First-principles data

AlN, aluminum-site platinum (Pt_Al), charge -1, spin 1, about Cs symmetry, nucleus: Al with 4 N at 1.85 to 1.91 Å, 3.03 Å from the atom with the most spin; DD-PBE0 on HSE06 geometries; e²qQ/h of ²⁷Al: -4.69 MHz; Voronoi atomic spin population ρ: 0.004 electrons